DFT results

| Formula | Symmetry | System | Theory | Remark | Result |
|---|---|---|---|---|---|
| Ca2VO3(AsO4) | Cm | holes | HSE06 + spin-orbit coupling | - | thermoelectric power at 600 K and a carrier density of 1e+18 cm⁻³ 799 uV/K; thermoelectric power at 600 K and a carrier density of 1e+19 cm⁻³ 600 uV/K; thermoelectric power at 600 K and a carrier density of 1e+20 cm⁻³ 403 uV/K; thermoelectric power at 600 K and a carrier density of 1e+21 cm⁻³ 216 uV/K |
| KCu2VS4 | Ama2 | - | r²SCAN | signs depend on the cell's orientation | e15 0.46 C/m²; e24 0.08 C/m²; e31 0.09 C/m²; e32 0.02 C/m²; e33 0.15 C/m² |
| Rb7Au5O2 | Immm | - | r2SCAN + spin-orbit coupling | The undoped crystal's own electrons and holes change the coefficient by 10 μV/K or more up to 10¹⁸ per cm³ at 600 K and up to 10²⁰ at 900 K, and the second set's often at heavier doping and lower temperature too. Those values, of which some even have their sign reversed, hang on the gap, and on giving electrons and holes the same relaxation time. r2SCAN usually makes a gap too narrow | ni(600 K) 1.3e+17 per cm³; ni(900 K) 2.4e+18 per cm³ |
| CaAu2GeSe4 | I222 | n-type carriers | HSE06 + spin-orbit coupling | - | thermoelectric power at room temperature and a carrier density of 1e+18 cm⁻³ -391 uV/K; thermoelectric power at room temperature and a carrier density of 1e+19 cm⁻³ -211 uV/K; thermoelectric power at room temperature and a carrier density of 1e+20 cm⁻³ -82 uV/K; thermoelectric power at room temperature and a carrier density of 1e+21 cm⁻³ -30 uV/K |
| HPC-Bi2O3 | - | - | r2SCAN + spin-orbit coupling | - | undoped thermopower S at 900 K with relaxation time inversely proportional to the DOS -946 uV/K |
| Ba3Sb2P | P-62m | - | r2SCAN+rVV10 and r2SCAN | - | main Raman peak position 159 cm-1; area % of the strongest Raman peak 90; scattering efficiency per unit path length and solid angle of the strongest Raman peak 62000 ×10⁻⁹ per cm per sr; differential Raman cross section per unit volume summed over all lines 69000 ×10⁻⁹ per cm per sr; average electronic permittivity εel 8.29 |
| Nb2NiRuSn2 | I-42d | - | r²SCAN | signs depend on the cell's orientation | e14 1.12 C/m²; e36 1.16 C/m² |
| Ti2SnO6 | P-31m | holes | HSE06 + spin-orbit coupling | - | thermoelectric power at 600 K and a carrier density of 1e+18 cm⁻³ 733 uV/K; thermoelectric power at 600 K and a carrier density of 1e+19 cm⁻³ 535 uV/K; thermoelectric power at 600 K and a carrier density of 1e+20 cm⁻³ 338 uV/K; thermoelectric power at 600 K and a carrier density of 1e+21 cm⁻³ 160 uV/K |
| WRu7 | P-6m2 | - | r²SCAN | - | ħω_max 33 meV |
| K2PrBr5 | Pnma | calculated at 300 K | r2SCAN+rVV10 | - | 3rd-order/2nd-order force ratio in percent for thermal displacements with classical statistics 24; four-phonon scattering as a percentage of all scattering of heat-carrying phonons 11; coherences' conductivity κC as a percentage of total lattice thermal conductivity 33 |
| NbOCl3 | P-421m | n-type carriers | HSE06 + spin-orbit coupling | The electrons are so heavy that they may hop rather than move in bands, which the calculation assumes | thermoelectric power at 900 K and a carrier density of 1e+18 cm⁻³ -913 uV/K; thermoelectric power at 900 K and a carrier density of 1e+19 cm⁻³ -715 uV/K; thermoelectric power at 900 K and a carrier density of 1e+20 cm⁻³ -517 uV/K; thermoelectric power at 900 K and a carrier density of 1e+21 cm⁻³ -320 uV/K |
| Hf2TeS6 | C2/m | holes | HSE06 + spin-orbit coupling | - | max. power factor/τ (T = 300 K) 15 ×10¹⁰ W/(m K² s); max. power factor/τ (T = 600 K) 29 ×10¹⁰ W/(m K² s); max. power factor/τ (T = 900 K) 36 ×10¹⁰ W/(m K² s) |